Simulation summary

[transition-state theory on optB88-vdW//r²SCAN+rVV10] Si(100)-(2×1), with one H on each dimer atom, reaction Hf(MeCp)2Me(OMe) → Hf(MeCp)2(OMe)* + Me* (opening one of the surface's Si-Si bonds; Hf(MeCp)2Me(OMe) = methoxo(methyl)bis(methylcyclopentadienyl)hafnium), 1.18 nm² cell, gas at 10 Pa (remark: r2SCAN+rVV10 missed its lab check on sticking probabilities; from a constrained structure, not a true saddle; the product can fall back, so it assumes a further step that takes 1 s; with estimated vibrations): common logarithm of the net per-site reaction rate in s⁻¹ at 150 °C, competition from other reactions ignored = -10.4, common logarithm of the net per-site reaction rate in s⁻¹ at 250 °C, competition from other reactions ignored = -9.2, common logarithm of the net per-site reaction rate in s⁻¹ at 350 °C, competition from other reactions ignored = -10.0, common logarithm of the net per-site reaction rate in s⁻¹ at 450 °C, competition from other reactions ignored = -10.9
[transition-state theory on optB88-vdW//r²SCAN+rVV10] clean TiC(100) surface, reaction Hf(NMe2)4 → C8H23HfN4* + H* (by C-H scission; Hf(NMe2)4 = tetrakis(dimethylamido)hafnium), cell footprint 1.21 nm², gas pressure set to 10 Pa (remark: r2SCAN+rVV10 missed its lab check on sticking probabilities): log10 of the rate constant from the adsorbed state in s⁻¹ at 250 °C = 4.6
[r²SCAN+rVV10] bare TiN(100), MoCl5 adsorbed on a full inhibitor layer of octylphosphonic acid (bound by OctPO3H2 → PC8H18O3* + ½ H2; 5.0 per nm²), 1.78 nm² cell (remark: not checked against measurements; the adsorbed precursor is ionized, so this holds only at about one per cell): adsorption energy of the intact molecule, negative when bound = -1.25 eV
[transition-state theory on optB88-vdW//r²SCAN+rVV10] hexagonal-phase La₂O₃(0001) hydroxylated to 10.0 OH groups/nm², reaction MoO2Cl2 → MoO2Cl* + Cl* at a full inhibitor layer of aniline (bound by aniline + OH* → C6H6N* + H2O; 3.3 per nm²), cell footprint 1.20 nm², gas pressure set to 10 Pa (remark: not checked against measurements; from a constrained structure, not a true saddle; other bonds change too; the constraint may raise the top; the product can fall back, so it assumes a further step that takes 1 s; the slab has a lower form; the surface has many forms, and lower ones may exist; with estimated vibrations): common logarithm of the net per-site reaction rate in s⁻¹ at 250 °C, competition from other reactions ignored = -2.5, common logarithm of the net per-site reaction rate in s⁻¹ at 400 °C, competition from other reactions ignored = -4.7, common logarithm of the net per-site reaction rate in s⁻¹ at 550 °C, competition from other reactions ignored = -6.5
[transition-state theory on r²SCAN+rVV10] a-HfO₂ (6.7 OH/nm²), reaction Hf(NMe2)4 → HfC8H24N4(H)* (in which the surface's O-H bond parts, with what it took from the surface in brackets; Hf(NMe2)4 = tetrakis(dimethylamido)hafnium) at a full inhibitor layer of isopropanol (bound by iPrOH + OH* → C3H7O* + H2O; 5.0 per nm²), cell footprint 1.19 nm², gas pressure set to 10 Pa (remark: not checked against measurements; a product has no bond to the surface, and might desorb; one patch of a glass that a learned potential made; the product can fall back, so it assumes a further step that takes 1 s; with estimated vibrations): common logarithm of the net per-site reaction rate in s⁻¹ at 150 °C, competition from other reactions ignored = -29.8, common logarithm of the net per-site reaction rate in s⁻¹ at 250 °C, competition from other reactions ignored = -28.1, common logarithm of the net per-site reaction rate in s⁻¹ at 350 °C, competition from other reactions ignored = -26.9
[optB88-vdW//r²SCAN+rVV10] wurtzite CoO(0001) with 5.7 bridging OH per nm² (a model of cobalt's native oxide), reaction Ru(PhEt)(Et-chd) → C16H21Ru* + H* (by C-H scission, and then H2O leaves to the gas, taking the surface's OH with it; Ru(PhEt)(Et-chd) = (1-ethyl-1,4-cyclohexadiene)(ethylbenzene)ruthenium), 1.40 nm² cell (remark: r2SCAN+rVV10 missed its lab check on barriers; a lower path may exist; this method nearly closes the oxide's gap): ΔETS (vs. separated reactants) = 0.21 eV
[r²SCAN+rVV10] clean c-TaN(100), distorted, reaction MoCl5 → MoCl4* + Cl* at a full inhibitor layer of pyridine (bound by pyridine → C5H4N* + ½ H2; 5.2 per nm²), less one molecule per cell,, supercell area of 1.54 nm² (remark: not checked against measurements; the ideal slab's distortion is peculiar to this cell): E(adsorbed products) − E(separated reactants) = -3.06 eV
[r²SCAN+rVV10] bare Cu(111) surface, reaction Hf(MeCp)2Me2 → Hf(MeCp)Me2* + MeCp* (Hf(MeCp)2Me2 = dimethylbis(methylcyclopentadienyl)hafnium), supercell area of 1.48 nm² (remark: not checked against measurements): reaction energy from the separated reactants to the adsorbed products, with the surface annealed = -1.25 eV
[transition-state theory on r²SCAN+rVV10] O-precovered Ru(0001) (θ = 0.25 ML, hcp hollows, 2×2 structure), reaction Ru(EtCp)2 → C14H17Ru* + H* (by C-H scission, on the surface's metal atoms; Ru(EtCp)2 = bis(ethylcyclopentadienyl)ruthenium) at a full inhibitor layer of aniline (bound by aniline → C6H6N* + ½ H2; 4.0 per nm²), cell footprint 1.76 nm², gas pressure set to 10 Pa (remark: not checked against measurements; with estimated vibrations): activation energy for reaction out of the adsorbed state from the Arrhenius equation at 250 °C = 1.85 eV, log10 of the frequency factor for reaction of the adsorbed molecule in s⁻¹ at 250 °C = 14.1, log10 of the rate constant from the adsorbed state in s⁻¹ at 250 °C = -3.8, log10(k_rev/s⁻¹) at 250 °C = 7.7, base-10 logarithm of the reactive sticking coefficient, 250 °C = -16.3
[optB88-vdW//r²SCAN+rVV10] Si₀.₅Ge₀.₅(100) with Si–Ge dimers each carrying OH on the Si and H on the Ge, the OH alternating sides along the row, reaction O-H* + HfCl4 → O-HfCl3* + HCl at a full inhibitor layer of (dimethylamino)trimethylsilane (bound by SiMe3(NMe2) + H* → SiC3H9* + C2H7N; 3.3 per nm²), less one molecule per cell,, supercell area of 1.22 nm² (remark: not checked against measurements; one random arrangement of the alloy): ΔETS (vs. separated reactants) = -0.41 eV, barrier height measured from the adsorbed state = 0.74 eV, transition-state destabilization by the inhibitor (positive if raised), inhibited minus uninhibited surface at their respective best sites = 0.12 eV, E(adsorbed products) − E(separated reactants) = -0.55 eV, reaction energy between isolated reactants and isolated products = -0.30 eV
[transition-state theory on rev-vdW-DF2//r²SCAN+rVV10] a-SiO₂ (4.1 OH/nm²), reaction O-[C10H23Si]* + HfCp(NMe2)3 → O-Hf(C5H5)(NMe2)2* + [C10H23Si]NMe2 (HfCp(NMe2)3 = (cyclopentadienyl)tris(dimethylamido)hafnium) at a full inhibitor layer of (dimethylamino)dimethyl(octyl)silane (bound by SiMe2(nOct)(NMe2) + H* → SiC10H23* + C2H7N; 2.8 per nm²), less one molecule per cell,, cell footprint 1.45 nm², gas pressure set to 10 Pa (remark: not checked against measurements; one patch of a glass that a learned potential made; the reference layer relaxed to a lower form; the slab has a lower form; with estimated vibrations): common logarithm of the net per-site reaction rate in s⁻¹ at 150 °C, competition from other reactions ignored = -33.4, common logarithm of the net per-site reaction rate in s⁻¹ at 250 °C, competition from other reactions ignored = -28.1, common logarithm of the net per-site reaction rate in s⁻¹ at 350 °C, competition from other reactions ignored = -24.6
[rev-vdW-DF2//r²SCAN+rVV10] bare W(110) surface, reaction SiH3(NSi2H6) → SiH3(NSi2H6)* (between the inhibitors) at a full inhibitor layer of aniline (bound by aniline → C6H6N* + ½ H2; 2.7 per nm²), supercell area of 1.48 nm² (remark: not checked against measurements; the inhibitors move aside, over an unknown barrier): E(adsorbed products) − E(separated reactants) = -1.93 eV
[transition-state theory on optB88-vdW//r²SCAN+rVV10] bare Pt(111) surface, HfCl4 adsorbed on a full inhibitor layer of butylphosphonic acid (bound by BuPO3H2 → PC4H10O3* + ½ H2; 4.8 per nm²), less one molecule per cell,, supercell area of 1.67 nm² (remark: not checked against measurements; the reference layer relaxed to a lower form; with estimated vibrations): Arrhenius E_des for intact molecular desorption at 250 °C = 2.33 eV, log10 of the molecular desorption rate constant in s⁻¹ at 150 °C = -10.5, log10 of the molecular desorption rate constant in s⁻¹ at 250 °C = -5.2, log10 of the molecular desorption rate constant in s⁻¹ at 350 °C = -1.6
[transition-state theory on r²SCAN+rVV10] disordered RuO₂/Ru(0001) with 3.8 OH nm⁻², a stand-in for ruthenium's native oxide, tetrakis(dimethylamido)hafnium adsorbed on a full inhibitor layer of bis(dimethylamino)dimethylsilane (bound by SiMe2(NMe2)2 + H* → SiC4H12N* + C2H7N; 1.9 per nm²), supercell area of 1.57 nm² (remark: not checked against measurements; a surface atom is drawn up, over an unknown barrier; one patch of a glass that a learned potential made; with estimated vibrations): Arrhenius E_des for intact molecular desorption at 250 °C = 1.02 eV, base-10 logarithm of the Arrhenius A factor for non-dissociative desorption in s⁻¹ at 250 °C = 22.2, log10 of the molecular desorption rate constant in s⁻¹ at 150 °C = 10.0, log10 of the molecular desorption rate constant in s⁻¹ at 250 °C = 12.4
[transition-state theory on r²SCAN+rVV10] amorphous MoO₃ surface bearing 4.1 OH groups per square nanometer, a model of the native oxide on Mo metal, reaction [C4H12NSi]* + Ru(tmm)(CO)3 → [C4H12NSi]Ru(tmm)(CO)2* + CO (Ru(tmm)(CO)3 = tricarbonyl(trimethylenemethane)ruthenium) at a full inhibitor layer of bis(dimethylamino)dimethylsilane (bound by SiMe2(NMe2)2 + H* → SiC4H12N* + C2H7N; 2.0 per nm²), cell footprint 1.46 nm², gas pressure set to 10 Pa (remark: not checked against measurements; an unconfirmed saddle; one patch of a glass that a learned potential made; with estimated vibrations): activation energy for reaction out of the adsorbed state from the Arrhenius equation at 250 °C = 1.77 eV, log10 of the frequency factor for reaction of the adsorbed molecule in s⁻¹ at 250 °C = 13.2, log10 of the rate constant from the adsorbed state in s⁻¹ at 250 °C = -3.9, log10(k_rev/s⁻¹) at 250 °C = 3.9, base-10 logarithm of the reactive sticking coefficient, 250 °C = -17.1
[transition-state theory on rev-vdW-DF2//r²SCAN+rVV10] bare Ir(111) surface, reaction [C4H9S]* + HfCl4 → Cl* + [C4H9S]HfCl3 at a full inhibitor layer of butanethiol (bound by BuSH → C4H9S* + ½ H2; 5.7 per nm²), cell footprint 1.59 nm², gas pressure set to 10 Pa (remark: not checked against measurements; from a constrained structure, not a true saddle; the top may be a constrained point on the way into the layer; with estimated vibrations): common logarithm of the net per-site reaction rate in s⁻¹ at 150 °C, competition from other reactions ignored = -34.2, common logarithm of the net per-site reaction rate in s⁻¹ at 250 °C, competition from other reactions ignored = -27.7, common logarithm of the net per-site reaction rate in s⁻¹ at 350 °C, competition from other reactions ignored = -23.2
[r²SCAN+rVV10] a-Ta₂O₅ (4.7 OH/nm²), reaction MoCl5 → MoCl4* + Cl* at a full inhibitor layer of butanethiol (bound by BuSH + OH* → C4H9S* + H2O; 3.1 per nm²), less one molecule per cell,, supercell area of 1.27 nm² (remark: not checked against measurements; in the adsorbed product the ligand only bridges to the surface; one patch of a glass that a learned potential made; other bonds change too; the inhibitors move aside, over an unknown barrier; the slab has a lower form): E(adsorbed products) − E(separated reactants) = -1.77 eV
[transition-state theory on optB88-vdW//r²SCAN+rVV10] a-Al₂O₃ (7.2 OH/nm²), reaction [C2H5S2]* + MoCl5 → Cl* + [C2H5S2]MoCl4 at a full inhibitor layer of 1,2-ethanedithiol (bound by ethanedithiol + OH* → C2H5S2* + H2O; 2.7 per nm²), cell footprint 1.11 nm², gas pressure set to 10 Pa (remark: not checked against measurements; an unconfirmed saddle; one patch of a glass that a learned potential made; the separated products may be too high; the slab has a lower form; with estimated vibrations): common logarithm of the net per-site reaction rate in s⁻¹ at 250 °C, competition from other reactions ignored = 4.1, common logarithm of the net per-site reaction rate in s⁻¹ at 400 °C, competition from other reactions ignored = 4.1, common logarithm of the net per-site reaction rate in s⁻¹ at 550 °C, competition from other reactions ignored = 4.0
[transition-state theory on r²SCAN+rVV10] amorphous InGaZnO4 with 6.9 OH per nm², reaction HfCl4 → HfCl3* + Cl* at a full inhibitor layer of (dimethylamino)trimethylsilane (bound by SiMe3(NMe2) + H* → SiC3H9* + C2H7N; 3.4 per nm²), less one molecule per cell,, 1.16 nm² cell, gas at 10 Pa (remark: not checked against measurements; from a constrained structure, not a true saddle; one patch of a glass that a learned potential made; the slab has a lower form; the top may be a constrained point on the way into the layer; with estimated vibrations): log10 of the frequency factor for reaction of the adsorbed molecule in s⁻¹ at 250 °C = 10.9
[r²SCAN+rVV10] amorphous Si₃N₄ surface with 4.3 NH₂ nm⁻² and 4.3 NH nm⁻², reaction N-H* + HfCp(NMe2)3 → N-Hf(NMe2)3* + CpH (HfCp(NMe2)3 = (cyclopentadienyl)tris(dimethylamido)hafnium), supercell area of 1.16 nm² (remark: this method missed its lab check on barriers; a lower, reacted state exists; crowded by its periodic images; its edge-sharing tetrahedra may be unusually reactive; one patch of a glass that a learned potential made; the slab has a lower form): barrier height measured from the adsorbed state = 1.35 eV
[transition-state theory on rev-vdW-DF2//r²SCAN+rVV10] bare Mo(110) surface, reaction InCp → In* + C5H5* (InCp = (cyclopentadienyl)indium) at a full inhibitor layer of (dimethylamino)trimethylsilane (bound by SiMe3(NMe2) → SiC5H14N* + ½ H2; 2.0 per nm²), less one molecule per cell,, cell footprint 1.54 nm², gas pressure set to 10 Pa (remark: not checked against measurements; with estimated vibrations): activation energy for reaction out of the adsorbed state from the Arrhenius equation at 250 °C = 0.28 eV, log10 of the rate constant from the adsorbed state in s⁻¹ at 250 °C = 10.5, log10(k_rev/s⁻¹) at 250 °C = 5.4, base-10 logarithm of the reactive sticking coefficient, 250 °C = 0.0
[transition-state theory on HSE06-D3(BJ)//r²SCAN+rVV10] amorphous WO3 with 4.1 OH per nm² (a model of tungsten's native oxide), MoCl5 adsorbed on a full inhibitor layer of ethanol (bound by EtOH + OH* → C2H5O* + H2O; 3.4 per nm²), 1.46 nm² cell (remark: not checked against measurements; one patch of a glass that a learned potential made; with estimated vibrations): Arrhenius E_des for intact molecular desorption at 400 °C = 1.01 eV, log10 of the molecular desorption rate constant in s⁻¹ at 250 °C = 7.5, log10 of the molecular desorption rate constant in s⁻¹ at 400 °C = 9.7, log10 of the molecular desorption rate constant in s⁻¹ at 550 °C = 11.1
[r²SCAN+rVV10] bare C54 TiSi₂(001) surface, H2O adsorbed on a full inhibitor layer of 3-hexyne (bound by hexyne → C6H9* + H*; 2.6 per nm²), supercell area of 1.57 nm² (remark: the slab has a lower form): closest O···Ti contact, O of the molecule to Ti of the surface = 2.24 angstrom, net molecular charge in the adsorbed state (Bader partitioning) = -0.02 e